Simulation summary

Crystal  Symmetry  Case  Theory  Remark  Result
orthorhombic MgSiN2  -  Au substitutional on Si (Au_{Si}), doped with 25% gold  TASK  doubtful: the moment doesn't fit the electron count, so bands are partly filled on this k-mesh  cell spin magnetic moment 0.505 μ_B; largest local spin magnetic moment μ_spin 0.122 μ_B
Ag4TeO4S  P213  Fe substitutional on Ag (Fe_{Ag}) (6-fold site), 1-in-16 replacement  CAM-B3LYP  -  cell spin magnetic moment 3 μ_B; largest local spin magnetic moment μ_spin 3.447 μ_B
KNa2YCl6  R3  O substituting for Cl (site 1 of 2), 1 in 18  r2SCAN+D3(BJ)-ATM  -  cell spin magnetic moment 1 μ_B; largest local spin magnetic moment μ_spin 0.886 μ_B
NbCo2  Fd-3m  Cr substitutional on Nb (Cr_{Nb}), 1-in-8 replacement  AM05  doubtful  cell spin magnetic moment 6.118 μ_B
MgSc2MnO6  R-3  Ca substitutional on Mg (Ca_{Mg}), 1-in-4 replacement  PBEsol+U  -  cell spin magnetic moment 12 μ_B; largest local spin magnetic moment μ_spin 3.081 μ_B
stannite-type Cu2ZnGeS4  -  Fe substitutional on Cu (Fe_{Cu}), 1-in-10 replacement  DFT-PBEsol  -  cell spin magnetic moment 3.074 μ_B; largest local spin magnetic moment μ_spin 2.498 μ_B
LaOH  F-43m  F substitutional on O (F_{O}), 1-in-8 replacement  hybrid DFT (HSE06)  doubtful  cell spin magnetic moment 0.250 μ_B; largest local spin magnetic moment μ_spin 0.006 μ_B
Pb5SnS2Te4  Pm  neutral Pb-on-Te antisite defect (Pb_{Te}) (site 3 of 4), 24-site supercell  DFT-PBEsol  doubtful: the moment doesn't fit the electron count, so bands are partly filled on this k-mesh  cell spin magnetic moment 1.065 μ_B; largest local spin magnetic moment μ_spin 0.227 μ_B
Ra2ScCuO4  P4/mmm  Mn substituting for Sc, 1 in 4  DFT (r2SCAN)  -  cell spin magnetic moment 4 μ_B; largest local spin magnetic moment μ_spin 3.451 μ_B
K2Mn3S4  P2/c  neutral Mn vacancy (V_{Mn}) (site 2 of 2), 36-site supercell  r2SCAN+rVV10  not the ground state  cell spin magnetic moment 53 μ_B; largest local spin magnetic moment μ_spin 4.315 μ_B
CrPtPd6  P4/mmm  Au substitutional on Pt (Au_{Pt}), 1-in-4 replacement  vdW-DF-C09  doubtful  cell spin magnetic moment 9.25 μ_B
Na4UO5  I4/m  Nb substitutional on U (Nb_{U}), 1-in-4 replacement  DFT-PBEsol  -  cell spin magnetic moment 0.998 μ_B; largest local spin magnetic moment μ_spin 0.172 μ_B
LN-type ZnSnO3  -  Nb substitutional on Sn (Nb_{Sn}), doped with 25% niobium  LDA+U  doubtful: the moment doesn't fit the electron count, so bands are partly filled on this k-mesh  cell spin magnetic moment 0.844 μ_B; largest local spin magnetic moment μ_spin 0.443 μ_B
CaCu2SiS4  I-42m  neutral Ca vacancy (V_{Ca}), 32-site supercell  DFT (r2SCAN)  -  cell spin magnetic moment 1.989 μ_B; largest local spin magnetic moment μ_spin 0.132 μ_B
MgGdIn  P-62m  neutral Ar at an interstitial site (Ar_{i}), 27-site supercell  DFT (r2SCAN)  -  cell spin magnetic moment 65.15 μ_B; largest local spin magnetic moment μ_spin 6.913 μ_B
Cr3PtN  R-3m  O substitutional on N (O_{N}), 1-in-7 replacement  DFT-PBEsol  doubtful: the cells may be in different spin or electronic states, so their differences needn't come from the stated change  cell spin magnetic moment 4.883 μ_B
wolframite-type ScNbO4  P2/c  Ga substituting for Nb, 1 in 4  PBEsol+SOC  -  cell spin magnetic moment 2 μ_B; largest local spin magnetic moment μ_spin 0.538 μ_B; largest orbital moment magnitude on any atom 0.004 μ_B
Sr3V2O8  R-3m  Te substituting for V, 1 in 4  hybrid DFT (HSE06)  doubtful  cell spin magnetic moment 0.500 μ_B; largest local spin magnetic moment μ_spin 0.105 μ_B
Cs2ScCoBr6  P-3m1  neutral Cs vacancy, 30-atom cell  AM05  -  cell spin magnetic moment 7 μ_B; largest local spin magnetic moment μ_spin 2.084 μ_B
hexagonal La2O3  P-3m1  Pb substitutional on La (Pb_{La}), 1-in-18 replacement  TASK  -  cell spin magnetic moment 1 μ_B; largest local spin magnetic moment μ_spin 0.202 μ_B
kieserite-type H2CoSO5  -  N substitutional on O (N_{O}) (next to 1 H and 1 S), doped with 5% nitrogen  vdW-DF-cx  -  cell spin magnetic moment 13 μ_B; largest local spin magnetic moment μ_spin 2.703 μ_B
TiSn2Pt2Se10  P3m1  neutral Sn vacancy (site 1 of 2), 45-atom cell  rVV10  doubtful  cell spin magnetic moment 0.155 μ_B; largest local spin magnetic moment μ_spin 0.040 μ_B
Co3Se4O10Cl2  C2/m  Ga substituting for Co (site 1 of 2), 1 in 6  r2SCAN+rVV10  -  cell spin magnetic moment 14 μ_B; largest local spin magnetic moment μ_spin 2.589 μ_B
β-WO3  Pbcn  Ru substitutional on W (Ru_{W}), 1-in-8 replacement  r2SCAN+rVV10  -  cell spin magnetic moment 2 μ_B; largest local spin magnetic moment μ_spin 0.895 μ_B
FeCo2InN  P4/mmm  O substitutional on N (O_{N}), 1-in-6 replacement  hybrid DFT (HSE06)  -  cell spin magnetic moment 27.4 μ_B; largest local spin magnetic moment μ_spin 2.467 μ_B
K3CrO8  I-42m  Ba substitutional on K (Ba_{K}) (12-fold site), 1-in-6 replacement  DFT-PBEsol  -  cell spin magnetic moment 3 μ_B; largest local spin magnetic moment μ_spin 1.358 μ_B
TiSn3S8  R-3m  neutral Ti interstitial (Ti_{i}), 24-site supercell  DFT (r2SCAN)  doubtful: the moment doesn't fit the electron count, so bands are partly filled on this k-mesh  cell spin magnetic moment 0.506 μ_B; largest local spin magnetic moment μ_spin 0.338 μ_B
ordered Hf0.5Zr0.5S2  -  neutral S vacancy (V_{S}) (next to 1 Hf and 2 Zr) in a sheet, 24-site supercell  r2SCAN+D3(BJ)-ATM  -  cell spin magnetic moment 1.988 μ_B; largest local spin magnetic moment μ_spin 0.377 μ_B
CdFe2O4  I41/amd  neutral O vacancy (V_{O}), 28-site supercell  MS1  -  cell spin magnetic moment 0.000 μ_B; largest local spin magnetic moment μ_spin 4.096 μ_B
BaAg2F8  I422  neutral Ag vacancy (V_{Ag}), 33-site supercell  DFT-PBEsol  -  cell spin magnetic moment 3 μ_B; largest local spin magnetic moment μ_spin 0.709 μ_B
α-MoO3  Pnma  Fe substitutional on Mo (Fe_{Mo}), doped with 25% iron  DFT (LDA)  -  cell spin magnetic moment 2 μ_B; largest local spin magnetic moment μ_spin 1.330 μ_B
CuMoO4-III  P-1  H substituting for O (next to 1 Cu and 2 Mo), 6.25% H  r2SCAN0  not the ground state  cell spin magnetic moment 3 μ_B; largest local spin magnetic moment μ_spin 0.816 μ_B